Simulation summary

With r2SCAN meta-GGA, we obtain for O-vacancy defect near the interface between Al2O3 and Ge(001) (d = 0.4 Å from interface 1 (upper Ge(001)/a-Al2O3 interface) into amorphous Al2O3) (remark: one site in one model; shallow levels aren't counted) a Fermi-level-independent charge state within the band gap of Ge of 0.00 e.
With ωB97M-V/SMD//B3LYP-D4, we obtain for the Si–H bond-breaking reaction of silicon with HF in aqueous media (cluster model: SiH(SiH3)(OH)–H) (3 additional explicit H₂O, etchant at 1 mol L⁻¹, associative reaction path) (remark: this method missed its lab check) a Gibbs free energy barrier at 25 °C (largest rise from the reactants or any preceding minimum) of 64.3 kJ/mol, a log10(k_Eyring/s⁻¹) per bond at 25 °C with 1 mol/L etchant of 1.5 and a common logarithm of the per-bond second-order rate constant k_2 in L mol⁻¹ s⁻¹ (Eyring theory, 25 °C, infinite dilution) of 1.5.
Calculations on the loss of one I atom from adsorbed CH3CH2I to the Rh(111) surface, leaving C2H5* and I*, at a fluorine precoverage of 9.9 atoms per nm² (1.01 nm² of surface per periodic cell) with optB88-vdW//rev-vdW-DF2 (remark: the same calculation in rev-vdW-DF2 missed its lab check on clean surfaces' barriers) yield an activation energy (E_a) relative to the adsorbed reactant state of 0.41 eV, a reverse barrier referenced to the products adsorbed separately of 0.86 eV and a ΔΔE_TS (covered − clean, each vs. gas phase) of -0.40 eV.
Calculations on an O atom (neighbours Ga at 1.85 Å (which has 4 O), Ga at 1.88 Å (4 O), Ga at 1.89 Å (4 O)) in melt-quenched amorphous InGaZnO4 (quench rate 3 K/ps) (quenched sample no. 5, free of defects, convolved with a 1 eV broadening function, energies calibrated on the observed peak of ZnO) with r2SCAN with a full core hole (remark: such values missed their lab check; a learned potential made the glass) yield an oxygen K-edge XAS onset (0.25 Mb cross-section threshold) of 533.15 eV, an intensity-weighted mean energy of the O K-edge absorption (528–548 eV) of 538.85 eV, an O K-edge XAS peak position (1st of 2 peaks) of 534.8 eV and a position of the 2nd of 2 oxygen K-edge absorption peaks of 538.1 eV.
Calculations on an O atom (bonded to 3 In; 3.45 Å from the defect) at an O vacancy holding two H (charge +2; as one H on metal and a hydroxyl; the missing O was bonded to 3 In; nearest metals In at 2.2 Å, In at 2.3 Å, In at 2.4 Å, In at 3.2 Å and In at 3.2 Å) in amorphous In2O3 with r2SCAN meta-GGA (remark: such values missed their lab check; a learned potential made the glass) yield a ¹⁷O C_Q of 6.13 MHz and an EFG asymmetry parameter η of 0.11.
With r2SCAN+rVV10//rev-vdW-DF2, we obtain for the reaction cyclo[C(CH2CH3)CH2CH2CH2CH]* → cyclo[C(CH2CH3)CH2CH2CHCH]* + H* on Ir(100) (remark: not checked against measurements) a reaction energy with each species adsorbed separately of -0.64 eV.
Calculations on the reaction Ru(dmpd)2(g) + 7/6 O2(g) → Ru(s) + 11/6 Hdmpd(g) + 7/6 CO2(g) (Hdmpd: 2,4-dimethyl-1,3-pentadiene, dmpd: 2,4-dimethylpentadienyl) with RPBE//rev-vdW-DF2 (remark: this method missed its lab check, putting depositions too far uphill) yield an electronic contribution to the reaction energy of -6.10 eV, a Gibbs free energy change at 200 °C for gaseous reactants and products each at 1 bar of -7.07 eV, a Gibbs free energy change at 300 °C for gaseous reactants and products each at 1 bar of -7.28 eV and a Gibbs free energy change at 400 °C for gaseous reactants and products each at 1 bar of -7.48 eV.
Calculations on a Cl atom (bonded to Al) of intact adsorbed AlCl3 on α-quartz SiO2(10-10) with 7.6 vicinal silanols per nm² (coverage 0.76 per nm²) with HSE06 ΔSCF on r2SCAN+rVV10 geometries (remark: not checked against measurements) yield a Cl 2p3/2 binding energy shift relative to Cl bonded to Al in gas-phase AlCl3 of -1.67 eV.
Calculations on Y substituting for Hf neighboring Zr substituting for Hf in ferroelectric orthorhombic hafnium dioxide (spin-1 center in the +1 charge state, symmetry close to C1) with PBEsol on HSE06 geometries (remark: the electron may be partly the host's own) yield a total spin population on the Hf atoms of -0.06 electrons, a total spin population on the O atoms of 2.05 electrons, a total spin population on the Y atoms of 0.00 electrons and a total spin population on the Zr atoms of 0.00 electrons.
Calculations on the ligand transfer O* + BF3 → O-BF2* + F*, which hands F to a top Y atom (originally bonded to 5 O) on pristine bixbyite Y2O3(111) surface (simulation cell with a 1.94 nm² cross-section parallel to the surface) with r2SCAN+rVV10 yield a QTAIM charge of the reacting Y atom in the transition state of 2.22 e, a QTAIM charge of the reacting O atom in the transition state of -1.61 e, a QTAIM charge of the reacting B atom in the transition state of 2.47 e and a QTAIM charge of the reacting F atom in the transition state of -0.83 e.
Calculations on Sc- and W-codoped o-ZrO2 (Pca2₁), Sc at 6.25% and W at 3.12% of the cation sublattice (at zero stress, one Zr29Sc2WO64 SQS realization, spatially uniform switching, roles of polar and spacer layers exchanged) with r2SCAN+rVV10 (remark: not checked against measurements) yield an energy of the switched state referenced to the as-built state, dopants staying on the same sites of 1.3 meV per formula unit and a c-axis spontaneous polarization, half the polarization change on switching of 53.2 μC cm⁻².
With rev-vdW-DF2, we obtain for a layer of atomic F on the Ru/Si-terminated CsCl-type RuSi(110) surface (F areal density 5.5 atoms nm⁻²) (remark: this method missed its lab check on pure metals; metastable, as a structure with another adatom moved lies lower) an average adsorption energy per F atom relative to HF(g) − ½ H2(g), negative if exothermic of -0.78 eV.
With r2SCAN+rVV10, we obtain for the reaction N-GaMe2* + NH3 + NH3 → N-GaMe(NH2)* + CH4 + NH3 (co-reactant's ligand exchange; following N-H* + GaMe3 → N-GaMe2* + CH4; the grafted Ga is bonded to one N and one NH2 of the surface) on β-Si3N4(0001) surface with 6.0 NH2/nm² and 6.0 NH/nm² (calculated in a cell of 1.50 square nanometers) (remark: charges from the smooth valence density) a Bader atomic charge on the reacting Ga centre at the saddle point of 1.50 e and a Bader atomic charge on the reacting C centre at the saddle point of -0.40 e.
With RPBE ΔSCF on r2SCAN+rVV10 geometries, we obtain for a surface Ti atom (bonded to 5 N, and to Si of the adsorbate; level with the adsorbate-free surface's top heavy atom) beside reacted SiMe2Cl2 (split into C2H6ClSi (on Ti) and Cl (on Ti)) on bare TiN(100) (coverage 0.86 per nm²) (remark: its lab check passed, but had no case like this; its calibration, in a metal, may not carry over; other products may be lower) an E_B(Ti 2p3/2) (E_F = 0, calibrated to one experimental line) of 454.74 eV.
Calculations on the reactant complex of the gas-phase abstraction Ru(dmbd)(CO)3 + F → Ru(CH3C(CH2)C(CH2)CH2)(CO)3 + HF (doublet; dmbd: 2,3-dimethylbutadiene) with PW6B95-D3(BJ)//ωB97X-D3(BJ) (remark: not checked against measurements) yield a ΔH(298 K) relative to separated reactants of -192.6 kJ/mol.
Calculations on Ga hopping between interstitial positions in molybdenum monocarbide (space group P-6m2, #187) with r2SCAN meta-GGA yield a Bader charge of Ga in the lowest-energy configuration of 0.44 e, a magnetic moment of Ga in the lowest-energy state of 0 μB, a defect relaxation volume in the ground state of 16.2 Å3, a shortest Ga–C interatomic distance in the most stable configuration of 1.87 Å and a shortest Ga–Mo interatomic distance in the most stable configuration of 2.34 Å.